* vacant oxygen site near the boundary between the Al$_2$O$_3$ overlayer and indium-terminated InAs(001), 4.5 Å into the amorphous Al2O3 from interface 2, the lower cation-terminated (001) face of InAs against Al2O3, at a site bonded to 3 Al: TASK (remark: one site in one model; shallow levels aren't counted; includes a wider rearrangement of the stack; a nearby site is lower; a lower state of another sort isn't counted; a lower structure may be missing) charge state stable throughout the band gap of InAs 2 e